First-principles data

We ran PBEsol on HSE06 geometries on K on Ga's site in beta-Ga2O3 (C2/m) (charge -1, spin 1/2, on the Ga site with 6 O at a mean 2.00 Å, about C1 symmetry) (remark: this charge is never the stable one) and found that its net spin on all the Ga atoms is -0.01 electrons, its net spin on all the K atoms is 0.03 electrons and its net spin on all the O atoms is 0.98 electrons.